Computed values

r2SCAN gives Li on Ga's site next to Mg on Ga's site in wurtzite GaN (P63mc) (in its lowest form at each charge) (remark: the pair may not be bound; not checked against measurements) an Ω_rel for q = -3 with E_F at the valence-band maximum of 5.4 Å³, a V_rel (q = -3, E_F = CBM) of -11.7 Å³, a linear strain dependence of the formation energy under in-plane biaxial tension on (001), defect charge -3, Fermi level pinned at the valence band edge of -51 meV/%, a lowest slope of formation energy vs. tensile strain among defect orientations, uniaxial stress along [100], charge -3, Fermi level at the valence band maximum of -19 meV/% and an upper limit over orientations of the formation energy vs. tensile strain slope, uniaxial stress along [100], charge -3, Fermi energy at the valence band edge of -14 meV/%.
LDA on rescaled PBEsol geometries gives the ledge along [1-12] on the (110)-oriented surface of cubic iridium (Ir) (Fm-3m, cubic) (no reconstruction, monolayer-high, from the (13 11 -1) vicinal surface with 13.3 Å wide terraces) (remark: the same calculation in r2SCAN+rVV10 missed its lab check; not converged with the slab's thickness or the k-mesh) a step formation energy E_step per unit cell along the step of 249 meV and a step line energy of 53.2 meV/Å.
ωB97M-V/SMD//B3LYP-D4 gives the aqueous cleavage of the Si-Si bond of SiH2(SiH3)-SiH3 (a cluster model of silicon) by water (no further explicit waters, etchant at 1 mol/L, direct path with no adduct) (remark: this method missed its lab check) an in vacuo electronic energy contribution to the free energy of activation at 25 °C of 174.1 kJ mol⁻¹, a solvation part of ΔG_act (continuum model, T = 25 °C) of -26.5 kJ mol⁻¹, a zero-point component ΔE_ZPE of the Gibbs activation energy at 25 °C of 4.3 kJ mol⁻¹, a thermal enthalpy correction to ΔG‡ (excluding ZPE) at 25 °C of -2.8 kJ mol⁻¹ and an activation entropy term −TΔS‡ at 25 °C of 27.2 kJ mol⁻¹.
HSE06 gives O vacancy with added N near the amorphous SiO2/amorphous InGaZnO4 interface (model 2) (in the amorphous InGaZnO4, 0.5 Å away from interface 2) (remark: one site in one model) a spin-only total magnetic moment of the supercell, charge state +4 of 1 μ_B, a shortest bond distance from the N atom, to a neighbouring O, charge state +4 of 1.264 Å, an IAO atomic charge of N for the defect in charge state +4 of -0.02 e and a Hirshfeld spin moment of the N atom carrying the most spin, charge state +4 of 0.51 μ_B.